Formula, Symmetry, Functional, Result
Ca₂Pd₃Au₃, Pmmm, r²SCAN, imaginary part of the dielectric constant due to interband transitions at 0.5 eV 23; imaginary part of the dielectric constant due to interband transitions at 0.75 eV 19; imaginary part of the dielectric constant due to interband transitions at 1 eV 32; imaginary part of the dielectric constant due to interband transitions at 1.25 eV 37; imaginary part of the dielectric constant due to interband transitions at 1.5 eV 30; imaginary part of the dielectric constant due to interband transitions at 2 eV 14
ordered Hf₀.₅Zr₀.₅Co, Fm3̄m, r²SCAN, imaginary part of the dielectric constant due to interband transitions at 0.5 eV 20; imaginary part of the dielectric constant due to interband transitions at 0.75 eV 21; imaginary part of the dielectric constant due to interband transitions at 1 eV 19; imaginary part of the dielectric constant due to interband transitions at 1.25 eV 14; imaginary part of the dielectric constant due to interband transitions at 1.5 eV 12; imaginary part of the dielectric constant due to interband transitions at 2 eV 15
WRu₅Si₄, P4/mmm, r²SCAN, imaginary part of the dielectric constant due to interband transitions at 3 eV 18; imaginary part of the dielectric constant due to interband transitions at 5 eV 11
MoPt6Ga, P4/mmm, r²SCAN, imaginary part of the dielectric constant due to interband transitions at 0.5 eV 62; imaginary part of the dielectric constant due to interband transitions at 0.75 eV 49; imaginary part of the dielectric constant due to interband transitions at 1 eV 34; imaginary part of the dielectric constant due to interband transitions at 1.25 eV 40; imaginary part of the dielectric constant due to interband transitions at 1.5 eV 40; imaginary part of the dielectric constant due to interband transitions at 2 eV 38
LaSiAs₃, Pbca, r²SCAN, imaginary part of the dielectric constant due to interband transitions at 0.5 eV 14; imaginary part of the dielectric constant due to interband transitions at 0.75 eV 9.3; imaginary part of the dielectric constant due to interband transitions at 1 eV 8.6; imaginary part of the dielectric constant due to interband transitions at 1.25 eV 5.0; imaginary part of the dielectric constant due to interband transitions at 1.5 eV 4.6; imaginary part of the dielectric constant due to interband transitions at 2 eV 3.6
TaCoNiZn, F4̄3m, r²SCAN, imaginary part of the dielectric constant due to interband transitions at 3 eV 18; imaginary part of the dielectric constant due to interband transitions at 5 eV 9.8
BaPt₂Sn₂, P4/nmm, r²SCAN, imaginary part of the dielectric constant due to interband transitions at 0.5 eV 47; imaginary part of the dielectric constant due to interband transitions at 0.75 eV 49; imaginary part of the dielectric constant due to interband transitions at 1 eV 39; imaginary part of the dielectric constant due to interband transitions at 1.25 eV 24; imaginary part of the dielectric constant due to interband transitions at 1.5 eV 22; imaginary part of the dielectric constant due to interband transitions at 2 eV 13
Y₂Bi, I4/mmm, r2SCAN+rVV10, imaginary part of the dielectric constant due to interband transitions at 0.5 eV 28; imaginary part of the dielectric constant due to interband transitions at 0.75 eV 20; imaginary part of the dielectric constant due to interband transitions at 1 eV 18; imaginary part of the dielectric constant due to interband transitions at 1.25 eV 14; imaginary part of the dielectric constant due to interband transitions at 1.5 eV 11; imaginary part of the dielectric constant due to interband transitions at 2 eV 9.0
Hf₂ZrRu₅B₂, P4/mbm, r²SCAN, imaginary part of the dielectric constant due to interband transitions at 3 eV 25; imaginary part of the dielectric constant due to interband transitions at 5 eV 15
MoPd₄Pt, P2/m, r²SCAN, imaginary part of the dielectric constant due to interband transitions at 0.5 eV 124; imaginary part of the dielectric constant due to interband transitions at 0.75 eV 95; imaginary part of the dielectric constant due to interband transitions at 1 eV 68; imaginary part of the dielectric constant due to interband transitions at 1.25 eV 54; imaginary part of the dielectric constant due to interband transitions at 1.5 eV 46; imaginary part of the dielectric constant due to interband transitions at 2 eV 34
MgRhPdZn, F4̄3m, r²SCAN, imaginary part of the dielectric constant due to interband transitions at 3 eV 11; imaginary part of the dielectric constant due to interband transitions at 5 eV 6.0
Heusler ScNi2Sn, Fm-3m, r²SCAN, imaginary part of the dielectric constant due to interband transitions at 0.5 eV 41; imaginary part of the dielectric constant due to interband transitions at 0.75 eV 27; imaginary part of the dielectric constant due to interband transitions at 1 eV 20; imaginary part of the dielectric constant due to interband transitions at 1.25 eV 22; imaginary part of the dielectric constant due to interband transitions at 1.5 eV 20; imaginary part of the dielectric constant due to interband transitions at 2 eV 16